DFT results

Crystal & Space group & Case & Functional & Net magnetic moment [μB/atom] \\
\hline
FeCoPt5 & R3m & +1.5% uniaxial strain along [0001] & BLYP & 0.88 \\